DFT results

bare Ru(0001) versus amorphous SiO2 with 4.1 OH per nm², initial uptake of (1-ethyl-1,4-cyclohexadiene)(ethylbenzene)ruthenium after the inhibitor trimethoxy(propyl)silane (100 Pa; a layer with a one-molecule gap in each cell wherever it stays), precursor at 10 Pa
functional: transition-state theory on r²SCAN+rVV10 (no better than guessing on published processes)
remark: this method missed its lab check on sticking probabilities; first steps on ideal surfaces, not a film's selectivity; one patch of a glass that a learned potential made; the limits are for a further step that takes 1 s or no time; the reference surface relaxed to a lower form; the slab has a lower form; this approach missed its lab check on selectivity; uptake on Ru(0001) may be too high; uptake on SiO2 is rough
lower bound on the base-10 logarithm of the uptake rate on Ru(0001) relative to SiO₂ at 150 °C: 0.0
lower bound on the base-10 logarithm of the uptake rate on Ru(0001) relative to SiO₂ at 250 °C: 0.2
lower bound on the base-10 logarithm of the uptake rate on Ru(0001) relative to SiO₂ at 350 °C: 0.9
upper limit of log10(R_Ru(0001)/R_SiO₂) for uptake at 150 °C: 4.4
upper limit of log10(R_Ru(0001)/R_SiO₂) for uptake at 250 °C: 7.4
upper limit of log10(R_Ru(0001)/R_SiO₂) for uptake at 350 °C: 8.5